Relaxed structures from a DFT study of these cases:
- a layer of atomic N on the Al-terminated Al3Ti(110) surface; 10.0 N atoms/nm²
- subsurface interstitial N under the Al-terminated Al3Ti(110) surface
- inward diffusion of N at the Al-terminated Al3Ti(110) surface
- outward diffusion of N at the Al-terminated Al3Ti(110) surface
- the transition state for diffusion of N into the Al-terminated Al3Ti(110) surface

They can include metastable forms, forms that only their symmetry keeps from distorting, and reference structures, such as a clean host or a free molecule. Many lattices were held, and may come from another functional. Learned potentials proposed many of the starting structures, and made any amorphous part.

A slab (42 Al, 7 N and 12 Ti atoms), relaxed in rev-vdW-DF2 with the first 18 atoms held:
61
Lattice="9.1961 0 0 -4.0263 7.6053 0 0 0 24.3" pbc="T T F"
Al 4.598 0 5.5
Al 6.992 1.268 5.5
Al 0.191 2.535 5.5
Al 2.585 3.803 5.5
Al 4.979 5.07 5.5
Al -1.823 6.338 5.5
Ti 0 0 6.854
Al 2.394 1.268 6.854
Ti 4.789 2.535 6.854
Al -2.013 3.803 6.854
Ti 0.381 5.07 6.854
Al 2.776 6.338 6.854
Al 4.598 0 8.209
Al 6.992 1.268 8.209
Al 0.191 2.535 8.209
Al 2.585 3.803 8.209
Al 4.979 5.07 8.209
Al -1.823 6.338 8.209
Al 4.819 2.533 9.544
Al 0.374 5.082 9.512
Ti 2.401 1.264 9.607
Al 5.163 7.574 9.566
Ti -1.979 3.809 9.716
Ti 2.755 6.307 9.673
Al 4.609 0.038 10.876
Al 7.005 1.262 10.95
Al 2.607 3.762 10.923
Al -1.866 6.361 10.909
Al 0.204 2.486 10.95
Al 4.971 5.063 10.968
Ti 4.79 2.501 12.21
Ti 0.33 5.155 12.158
Al 2.452 1.174 12.309
Ti -4.001 7.591 12.287
N 1.199 3.495 12.382
Al 2.79 6.36 12.395
Al 7.137 3.849 12.507
Al 7.064 1.263 13.632
Al 0.62 7.554 13.634
Al 2.691 3.703 13.659
Al 4.967 5.118 13.674
Al -1.759 6.365 13.738
Al 0.281 2.407 13.751
Al 5.079 2.557 14.799
Al 5.143 7.504 15.015
Ti 2.53 1.31 15.084
Ti 2.809 6.048 15.317
Ti -1.707 3.604 15.735
Al 1.068 3.995 15.793
Al 0.5 7.328 16.301
Al 6.629 1.056 16.381
N 4.587 1.749 16.478
N 3.401 4.914 16.842
Al -1.757 6.499 16.764
N 1.772 2.525 16.855
N -2.508 4.831 16.896
Al 5.058 5.624 16.867
N 7.872 2.233 17.01
N -3.447 7.372 16.955
Al 3.457 3.094 17.079
Al 0.315 1.552 17.202

A slab (42 Al, 7 N and 12 Ti atoms), relaxed in rev-vdW-DF2 with the first 18 atoms held:
61
Lattice="9.1961 0 0 -4.0263 7.6053 0 0 0 24.3" pbc="T T F"
Al 4.598 0 5.5
Al 6.992 1.268 5.5
Al 0.191 2.535 5.5
Al 2.585 3.803 5.5
Al 4.979 5.07 5.5
Al -1.823 6.338 5.5
Ti 0 0 6.854
Al 2.394 1.268 6.854
Ti 4.789 2.535 6.854
Al -2.013 3.803 6.854
Ti 0.381 5.07 6.854
Al 2.776 6.338 6.854
Al 4.598 0 8.209
Al 6.992 1.268 8.209
Al 0.191 2.535 8.209
Al 2.585 3.803 8.209
Al 4.979 5.07 8.209
Al -1.823 6.338 8.209
Al 4.796 2.562 9.527
Al 0.377 5.065 9.533
Ti 2.393 1.268 9.612
Al 5.143 7.603 9.572
Ti -1.998 3.827 9.71
Ti 2.741 6.329 9.669
Al 4.564 0.029 10.909
Al 6.974 1.252 10.936
Al 0.179 2.492 10.911
Al 2.602 3.784 10.896
Al 4.985 5.07 10.974
Al -1.858 6.37 10.976
Ti 4.758 2.514 12.157
Ti 0.399 4.981 12.207
Ti -0.015 0.03 12.294
Al 2.349 1.338 12.3
Al 2.798 6.31 12.379
Al 7.152 3.749 12.493
N -0.516 6.619 12.48
Al 4.591 0.145 13.617
Al 6.98 1.242 13.634
Al 2.648 3.829 13.616
Al 0.201 2.533 13.681
Al 5.037 5.178 13.695
Al -1.831 6.46 13.897
Al 5.012 2.768 14.732
Al 9.066 0.122 14.981
Ti 2.454 1.469 15.076
Ti 2.763 6.214 15.278
Al 0.893 4.262 15.675
Ti -1.876 3.881 15.845
Al 0.381 7.368 16.214
Al 6.422 1.253 16.382
N 4.424 1.922 16.367
N 1.634 2.805 16.757
N 3.358 5.176 16.837
Al 5.027 5.841 16.832
N 0.541 0.023 16.862
Al 3.335 3.346 16.945
N 7.692 2.393 17.012
Al 0.183 1.813 17.102
N -2.552 5.07 17.117
Al -1.803 6.737 17.059

A slab (42 Al, 7 N and 12 Ti atoms), relaxed in rev-vdW-DF2 with the first 18 atoms held:
61
Lattice="9.1961 0 0 -4.0263 7.6053 0 0 0 24.3" pbc="T T F"
Al 4.598 0 5.5
Al 6.992 1.268 5.5
Al 0.191 2.535 5.5
Al 2.585 3.803 5.5
Al 4.979 5.07 5.5
Al -1.823 6.338 5.5
Ti 0 0 6.854
Al 2.394 1.268 6.854
Ti 4.789 2.535 6.854
Al -2.013 3.803 6.854
Ti 0.381 5.07 6.854
Al 2.776 6.338 6.854
Al 4.598 0 8.209
Al 6.992 1.268 8.209
Al 0.191 2.535 8.209
Al 2.585 3.803 8.209
Al 4.979 5.07 8.209
Al -1.823 6.338 8.209
Al -0.001 0.007 9.577
Ti 2.397 1.267 9.615
Al 4.789 2.536 9.554
Al 0.38 5.066 9.571
Ti 2.773 6.339 9.609
Ti -2.014 3.806 9.668
Al 6.99 1.276 10.933
Al 0.188 2.544 10.94
Al 2.589 3.81 10.948
Al 4.98 5.071 10.878
Al 0.574 7.594 10.922
Al -1.82 6.324 10.98
Ti 4.773 2.519 12.235
Al 2.413 1.271 12.271
Ti 0.381 5.081 12.294
Al 2.765 6.357 12.269
Ti -3.987 7.603 12.317
Al -2.016 3.834 12.409
Al 4.911 5.098 13.504
Al 7.022 1.272 13.63
Al 0.27 2.591 13.594
Al 0.6 7.553 13.619
Al 2.588 3.863 13.708
Al -1.746 6.278 13.926
Al 5.031 2.655 14.895
Ti 2.87 6.462 14.949
Al 0.083 0.084 15.012
Ti 2.586 1.405 14.956
Ti -1.782 3.71 15.303
N -2.224 5.563 15.807
Al 5.131 5.176 16.148
Al 7.154 1.048 16.333
N 1.203 0.861 16.393
N 4.13 1.846 16.371
Al 4.488 0.003 16.457
N -1.245 2.63 16.805
Al 0.568 2.544 16.948
N 2.185 7.04 16.889
Al -1.837 6.954 16.995
Al 3.509 3.147 17.461
N 1.756 3.7 17.66
N 4.263 4.797 17.7
Al 2.52 5.388 17.651

A slab (42 Al, 7 N and 12 Ti atoms), relaxed in rev-vdW-DF2 with the first 18 atoms held:
61
Lattice="9.1961 0 0 -4.0263 7.6053 0 0 0 24.3" pbc="T T F"
Al 4.598 0 5.5
Al 6.992 1.268 5.5
Al 0.191 2.535 5.5
Al 2.585 3.803 5.5
Al 4.979 5.07 5.5
Al -1.823 6.338 5.5
Ti 0 0 6.854
Al 2.394 1.268 6.854
Ti 4.789 2.535 6.854
Al -2.013 3.803 6.854
Ti 0.381 5.07 6.854
Al 2.776 6.338 6.854
Al 4.598 0 8.209
Al 6.992 1.268 8.209
Al 0.191 2.535 8.209
Al 2.585 3.803 8.209
Al 4.979 5.07 8.209
Al -1.823 6.338 8.209
Ti 2.397 1.269 9.612
Al 4.787 2.542 9.555
Al 0.382 5.065 9.574
Ti 2.774 6.332 9.624
Al -4.021 7.6 9.575
Ti -2.012 3.803 9.657
Al 6.994 1.27 10.87
Al 2.578 3.81 10.949
Al 4.98 5.069 10.94
Al -1.822 6.334 10.936
Al 0.583 7.595 10.95
Al 0.181 2.549 10.979
Ti 4.763 2.521 12.229
Ti 0.019 0.042 12.298
Al 2.404 1.279 12.268
Ti 0.389 5.06 12.296
Al 2.784 6.311 12.32
Al -2 3.795 12.393
Al 6.964 1.217 13.464
Al 4.973 5.114 13.628
Al -1.75 6.359 13.589
Al 2.564 3.824 13.691
Al 0.62 7.53 13.723
Al 0.191 2.645 13.892
Al 5.02 2.685 14.888
Ti 2.605 1.296 14.951
Al -3.898 7.605 15.008
Ti 2.895 6.466 15.077
Ti -1.994 4.074 15.303
N -0.645 2.706 15.736
Al 7.211 1.351 16.072
N 3.96 2.006 16.34
Al 4.895 5.313 16.313
N 1.399 0.531 16.421
Al 4.905 0.394 16.579
Al 2.912 3.401 16.846
N -2.56 5.091 16.828
N 3.082 5.28 16.825
Al -1.6 6.62 16.923
Al 0.561 2.128 16.987
N 0.14 6.586 17.492
Al 1.322 5.223 17.599
N 1.403 3.422 17.888

A slab (42 Al, 7 N and 12 Ti atoms), relaxed in rev-vdW-DF2 with the first 18 atoms held:
61
Lattice="9.1961 0 0 -4.0263 7.6053 0 0 0 24.3" pbc="T T F"
Al 4.598 0 5.5
Al 6.992 1.268 5.5
Al 0.191 2.535 5.5
Al 2.585 3.803 5.5
Al 4.979 5.07 5.5
Al -1.823 6.338 5.5
Ti 0 0 6.854
Al 2.394 1.268 6.854
Ti 4.789 2.535 6.854
Al -2.013 3.803 6.854
Ti 0.381 5.07 6.854
Al 2.776 6.338 6.854
Al 4.598 0 8.209
Al 6.992 1.268 8.209
Al 0.191 2.535 8.209
Al 2.585 3.803 8.209
Al 4.979 5.07 8.209
Al -1.823 6.338 8.209
Al 4.793 2.545 9.531
Ti 2.405 1.281 9.62
Al 0.384 5.065 9.586
Al -4.021 7.603 9.562
Ti 7.178 3.804 9.653
Ti 2.779 6.33 9.651
Al 4.601 0.002 10.931
Al 7.006 1.257 10.926
Al 0.194 2.547 10.932
Al -1.814 6.348 10.927
Al 2.595 3.809 10.96
Al 5.004 5.082 10.97
Ti 0.04 0.03 12.249
Ti 4.833 2.532 12.156
Al 2.408 1.296 12.32
Ti 0.376 5.078 12.316
Al 2.819 6.3 12.387
Al -2.006 3.797 12.461
Al 6.918 1.233 13.612
Al 0.109 2.562 13.609
Al -1.854 6.257 13.638
Al 0.559 7.433 13.636
Al 2.644 3.796 13.69
Al 5 5.056 13.739
Al 4.683 2.275 14.743
Al 9.015 0.052 14.885
N 3.793 0.555 15.242
Ti 2.086 1.381 15.173
Ti 2.838 6.174 15.298
Al 0.633 4.285 15.639
N 5.191 2.838 16.479
Al 0.517 6.944 16.52
N 0.799 0.22 16.702
N 1.674 2.898 16.722
Al 3.389 3.594 16.658
Al 6.375 1.205 16.784
Ti 6.892 3.824 16.784
N 3.375 5.399 16.943
Al 5.042 6.108 16.939
Al 0.25 1.913 17.27
N 7.709 2.271 17.545
Al -1.743 6.868 17.639
N -2.724 5.324 17.781

A slab (42 Al, 7 N and 12 Ti atoms), relaxed in rev-vdW-DF2 with the first 18 atoms held:
61
Lattice="9.1961 0 0 -4.0263 7.6053 0 0 0 24.3" pbc="T T F"
Al 4.598 0 5.5
Al 6.992 1.268 5.5
Al 0.191 2.535 5.5
Al 2.585 3.803 5.5
Al 4.979 5.07 5.5
Al -1.823 6.338 5.5
Ti 0 0 6.854
Al 2.394 1.268 6.854
Ti 4.789 2.535 6.854
Al -2.013 3.803 6.854
Ti 0.381 5.07 6.854
Al 2.776 6.338 6.854
Al 4.598 0 8.209
Al 6.992 1.268 8.209
Al 0.191 2.535 8.209
Al 2.585 3.803 8.209
Al 4.979 5.07 8.209
Al -1.823 6.338 8.209
Al -4.017 7.59 9.546
Ti 2.399 1.27 9.625
Al 4.79 2.544 9.557
Ti -2.019 3.814 9.647
Al 0.38 5.074 9.588
Ti 2.781 6.328 9.654
Al 7.002 1.262 10.888
Al 0.18 2.554 10.879
Al 2.582 3.801 10.944
Al -1.804 6.337 10.947
Al 0.58 7.592 10.93
Al 4.992 5.069 10.988
Ti 0.025 0.008 12.208
Ti 4.81 2.504 12.232
Al 2.387 1.258 12.322
Ti 0.394 5.093 12.35
Al 2.786 6.336 12.383
Al -2.014 3.885 12.458
Al 6.915 1.349 13.53
Al 0.113 2.443 13.478
Al 2.519 3.762 13.62
Al 4.593 0.038 13.677
Al -1.863 6.357 13.675
Al 4.986 5.036 13.825
Al 4.5 2.528 14.777
Al 4.793 7.562 14.8
Ti 1.944 1.28 15.126
Ti 2.482 6.086 15.252
Al 0.469 3.973 15.49
N 1.181 7.542 15.689
Al -0.326 6.405 15.885
N 0.356 0.075 16.642
N 1.355 2.714 16.723
N 4.737 2.788 16.656
Al 2.99 3.543 16.749
Ti 6.536 3.778 16.668
Al 5.727 1.206 16.922
N 2.989 5.367 16.943
Al 4.709 5.949 16.861
Al -0.183 1.778 17.086
N 7.268 2.094 17.384
Al -2.129 6.882 17.552
N 6.186 5.239 17.711
